First-principles data

[HSE06 on r²SCAN geometries] low-density amorphous structure of InGaZnO4 at 5.24 grams per cubic centimetre, Ga atom (bonded to 4 O at 1.81 to 1.91 Å), sample 5, generated by quenching, no defect introduced (remark: such values missed their lab check; a learned potential made the glass): nuclear quadrupole coupling constant C_Q of ⁷¹Ga = 18.9 MHz